{"compound": "hexagonal La1 Mg1 Ni1", "space_group": "P-62m, hexagonal", "method": "r²SCAN", "number of electrons in occupied 5d states per La atom": 2.7, "La 5d-band center vs. E_F (occupied states) [eV]": -1.82, "number of electrons in occupied 4f states per La atom": 0.2, "La 4f-band center vs. E_F (occupied states) [eV]": -1.26, "number of electrons in occupied 3d states per Ni atom": 9.0, "Ni 3d-band center vs. E_F (occupied states) [eV]": -1.66}
{"compound": "Ti6Ge2As", "space_group": "P-62m", "method": "r²SCAN", "spectral position of the reflectivity minimum [nm]": 510, "R at the reflectance dip [%]": 40}
{"compound": "tetragonal Li1 Mg2 Pt5", "space_group": "I4/mmm, tetragonal", "method": "r²SCAN", "imaginary part of the interband dielectric function at 0.5 eV": 60, "imaginary part of the interband dielectric function at 0.75 eV": 33, "imaginary part of the interband dielectric function at 1 eV": 29, "imaginary part of the interband dielectric function at 1.25 eV": 27, "imaginary part of the interband dielectric function at 1.5 eV": 21, "imaginary part of the interband dielectric function at 2 eV": 17}
{"compound": "tetragonal Ag2 Ba2 Sr1", "space_group": "P4/mbm, tetragonal", "method": "r²SCAN", "Fermi-level density of states [per eV per atom]": 0.64}
{"compound": "hexagonal Ni1 Pd3", "space_group": "P63/mmc, hexagonal", "method": "r²SCAN", "μ_0M [T]": 0.43, "electron spin polarisation at ε_F [%]": -71}
{"compound": "Cs3AlBi2", "space_group": "Ibam", "method": "r2SCAN+rVV10", "occupied Bi 6p band centre relative to the VBM [eV]": -1.25}
{"compound": "monoclinic Hf1 Na3 Ni2 O6", "space_group": "C2/m, monoclinic", "method": "r2SCAN+U", "net spin moment [μB per atom]": 0.00}
{"compound": "monoclinic Cu2 H2 Na1 O10 Se2", "space_group": "C2/m, monoclinic", "method": "HSE", "magnitude of the largest Cu magnetic moment within atomic spheres [Bohr magnetons]": 0.76}